Computed values

[MGGAC] triclinic C4H5BrN2O [P-1], P = 3 GPa: calculated min. direct gap = 4.047 eV
[DFT-PBEsol] cubic NiSi2 [Fm-3m]: heat of formation = -0.44 eV/atom; vs experiment: formation enthalpy = -20.7 kcal/mol (CaF2 type)
[DFT-HSE06] orthorhombic CoFe5 [Amm2], +0.8% [100] uniaxial strain: total magnetic moment per atom = 2.63 μB/atom
[DFT (LDA)] ZrTiFe2Ir2In2 [P-4m2], on the lattice of ZrTiFe2Ir2Al2: DOS within ~0.2 eV of E_F = 0.223 states/eV per atom
[DFT-PBEsol] monoclinic MgSnS3 [C2/c]: electron effective mass m* = 0.21 m_e
[DFT-PBEsol] monoclinic In2C3N6 [C2/m]: mean atomic volume = 11.4 A^3/atom
[DFT-r2SCAN] tetragonal ZrNbMo2Cr4C4 [I4mm], P = 7.5 GPa: unit cell dimension a = 4.375 Å, unit-cell parameter c = 14.05 Å, ρ_calc = 7.806 g/cm³, mean nearest-neighbour distance = 1.997 Å, shortest Zr–X distance (X in the first shell) = 2.188 Å, largest Zr–ligand distance in the first coordination shell = 2.216 Å
[TASK] triclinic C7H5Br2NO2 [P-1], P = 2 GPa: calculated band gap E_g = 3.09 eV
[DFT-r2SCAN] orthorhombic Sr4TiRuO8 [Cmmm]: DOS within ~0.4 eV of E_F = 0.203 states/eV per atom, spin polarization near the Fermi level = -99.03 %, largest on-site spin moment = 1.430 Bohr magnetons
[SCAN] tetragonal RbMnS2 [I-4m2], using the RbMnSe2 cell parameters: DOS within ~0.2 eV of E_F = 0.568 states/eV per atom, average Fermi velocity = 2.693 10⁵ m/s, spin polarization near the Fermi level = 100 %, largest on-site spin moment = 3.900 Bohr magnetons
[DFT (LDA)] cubic NbSe2 [Pa-3] (remark: doubtful: it includes the strain energy of another functional's geometry): relative energy (octahedral 1T polymorph taken as zero) = 416.4 meV per atom
[r2SCAN+rVV10] tetragonal Ba2FePtN [P4/mmm], P = 4 GPa (remark: doubtful: differences from other cells or methods may come from unequal k-meshes, smearings or other settings): largest on-site spin moment = 2.348 Bohr magnetons
[DFT-r2SCAN] monoclinic ordered Ga1.5Al0.5NSb [Pm]: calculated band gap E_g = 0.00 eV
[DFT-r2SCAN] rhombohedral InGaMgO4 [R3m]: elastic tensor component C33 = 253.1 GPa, elastic tensor component C44 = 75.14 GPa, Poisson's ratio ν_H in the Hill approximation = 0.325, v_L (polycrystal) = 6.803 km/s, polycrystalline shear wave velocity = 3.465 km/s, Debye characteristic temperature from elastic data = 510.6 K
[EAM (force field)] Pd7Pb [Fm-3m]: bulk modulus = 140 GPa
[optB86b-vdW] tetragonal ordered In0.2Al0.8P0.4As0.6 [I-4m2]: harmonic mean of the directional hole effective masses = 0.261 m_e